Calculated properties

| Compound | Functional | Result |
|---|---|---|
| GaSe, doped with 10^18.65 cm⁻³ P and 10^16 cm⁻³ O, grown at 710 °C with anion share 1 | r²SCAN | log₁₀(p/cm⁻³) 17.44; EA − EV 0.193 eV; log₁₀ of the charge carried by compensating defects in e per cm³ 13.77; dopant supersaturation 0.377 eV |
| Si: the Si(001) surface with 1 B, 2 Cl and 3 Si added, structure 3669cd | PBEsol | E − E_initial -0.31 eV |